First-principles data

## interstitially H-doped (131) twin boundary of C54-TiSi2, 1.37 solute atoms per nm², with a the shortest axis and c the longest
RPBE results
remark: not checked against measurements
segregation energy from the same sort of site in bulk TiSi2 (negative if bound) (most stable site): -0.27 eV